Computed values

Task: estimate the RPBE on PBEsol geometries result for substitutional Al on the W site at the 1/2⟨111⟩ 71° mixed dislocation in W (space group Im-3m, No. 229) (Burgers vector 1/2⟨111⟩, line along ⟨111⟩, glide plane (110), one defect per 8.2 Å of line) (remark: the same calculation in r2SCAN missed its lab check).
Answer: binding energy to the dislocation (positive = attractive) 0.62 eV

Q: What does r2SCAN on PBEsol geometries give for In on Mo's site at the ⟨100⟩ edge dislocation in Mo (space group Im-3m) (Burgers vector ⟨100⟩, line along ⟨011⟩, glide plane (011), one defect per 8.9 Å of line) (remark: this method missed its lab check in other metals)?
A: The binding energy to the dislocation (positive = attractive) is 1.48 eV.

Q: What does r2SCAN give for Ga-site Fe at an a+c mixed threading dislocation (TMD) in Ga1 N1 (space group P6₃mc, No. 186) (Burgers vector 1/3⟨11-23⟩, line along [0001], glide plane (1-100), lowest core structure found, one defect per 10.4 Å of line) (remark: this method missed its lab check in Si; may not be converged with the cell's size)?
A: The dislocation binding energy of the defect with charge 0, positive if attractive is 0.86 eV and the dislocation binding energy of the defect with charge +1, positive if attractive is 1.66 eV.

Task: estimate the r2SCAN result for the As vacancy at the Ga-core 30° Shockley partial in As1 Ga1 (space group F-43m, No. 216) (Burgers vector 1/6⟨112⟩, line along ⟨110⟩, glide plane (111), core structure: glide set, with its core atoms paired along the line, one defect per 16.0 Å of line) (remark: this method missed its lab check in Si; includes the potential of a charged line, which depends on the cell).
Answer: binding energy to the dislocation (positive = attractive) at a Fermi level 0.18 eV above the VBM 1.11 eV and binding energy to the dislocation (positive = attractive) at a Fermi level 0.88 eV above the VBM 0.98 eV

Task: estimate the PBEsol result for V on Rh's site at the 1/2⟨110⟩ 60° dislocation in Rh (space group Fm-3m) (Burgers vector 1/2⟨110⟩, line along ⟨110⟩, glide plane (111), one defect per 8.0 Å of line) (remark: the same calculation in r2SCAN missed its lab check in other metals).
Answer: binding energy to the dislocation (positive = attractive) 0.15 eV

Task: estimate the r2SCAN result for Sn_Ge at a Lomer edge dislocation in Ge (space group Fd-3m, No. 227) (Burgers vector 1/2⟨110⟩, line along ⟨110⟩, glide plane (001), core structure: 5/7 ring, one defect per 16.1 Å of line) (remark: this method missed its lab check in Si; the clean dislocation would itself be charged; the crystal between the cell's cores is strongly sheared).
Answer: dislocation binding energy of the defect with charge 0, positive if attractive 0.68 eV

Task: estimate the HSE06 on r2SCAN geometries result for interstitial W at the Frank partial of interstitial type in Si (space group Fd-3m) (Burgers vector 1/3⟨111⟩, line along ⟨110⟩, fault plane (111), core structure: 5/7 ring, with every atom fourfold, one defect per 15.4 Å of line) (remark: the same calculation in r2SCAN missed its lab check).
Answer: binding energy to the dislocation (positive = attractive) at a Fermi level 0.19 eV above the VBM 1.24 eV and binding energy to the dislocation (positive = attractive) at a Fermi level 0.8 eV above the VBM 1.42 eV

Q: What does RPBE on PBEsol geometries give for substitutional Ge on the Cu site at the 1/2⟨110⟩ edge dislocation in Cu (space group Fm-3m, No. 225) (Burgers vector 1/2⟨110⟩, line along ⟨112⟩, glide plane (111), one defect per 8.7 Å of line) (remark: the same calculation in r2SCAN missed its lab check)?
A: The binding energy to the dislocation (positive = attractive) is 0.13 eV.

Q: What does r2SCAN give for the C vacancy at the C-core 90° Shockley partial in the basal plane of C1 Si1 (space group P6₃mc, No. 186) (4H polytype, Burgers vector 1/3⟨1-100⟩, line along ⟨11-20⟩, glide plane (0001), core structure: glide set, with the double-period reconstruction, one defect per 12.3 Å of line) (remark: this method missed its lab check in Si)?
A: The binding energy to the dislocation (positive = attractive) at a Fermi level 0.48 eV above the VBM is 1.98 eV and the binding energy to the dislocation (positive = attractive) at a Fermi level 2.4 eV above the VBM is 4.16 eV.

Q: What does r2SCAN on PBEsol geometries give for Bi solute substituting for Ir at the 60° dislocation with Burgers vector 1/2⟨110⟩ in Ir (space group Fm-3m, No. 225) (Burgers vector 1/2⟨110⟩, line along ⟨110⟩, glide plane (111), one defect per 8.1 Å of line) (remark: this method missed its lab check in other metals)?
A: The binding energy to the dislocation (positive = attractive) is 1.91 eV.

Task: estimate the PBEsol result for S in an interstitial site at an edge ⟨a⟩ dislocation on the basal plane of Ru (space group P6₃/mmc, No. 194) (Burgers vector 1/3⟨11-20⟩, line along ⟨1-100⟩, glide plane (0001), one defect per 9.3 Å of line) (remark: the same calculation in r2SCAN missed its lab check in other metals).
Answer: binding energy to the dislocation (positive = attractive) 5.17 eV

Task: estimate the RPBE result for substitutional Hf solute on the Co site at the core of a basal-slip ⟨a⟩ edge dislocation in Co (space group P6₃/mmc, No. 194) (Burgers vector 1/3⟨11-20⟩, line along ⟨1-100⟩, glide plane (0001), one defect per 8.7 Å of line) (remark: the same calculation in r2SCAN missed its lab check in other metals).
Answer: binding energy to the dislocation (positive = attractive) 0.77 eV